According to HSE06 with spin–orbit coupling, p-type carriers in monoclinic Bi₂Te₂S [P2₁/m] has a Seebeck coefficient S at T = 600 K and doping concentration 1e+18 cm⁻³ of -189 μV K⁻¹, a Seebeck coefficient S at T = 600 K and doping concentration 1e+19 cm⁻³ of -126 μV K⁻¹, a Seebeck coefficient S at T = 600 K and doping concentration 1e+20 cm⁻³ of 230 μV K⁻¹ and a Seebeck coefficient S at T = 600 K and doping concentration 1e+21 cm⁻³ of 99 μV K⁻¹.